Cl_i in BaCl2·H2O (Pnma, no. 62) was studied in r2SCAN with HSE06 band edges, where its transition level above valence band (+1/-1) equals 1.89 eV and its transition level below conduction band (+1/-1) equals 4.72 eV.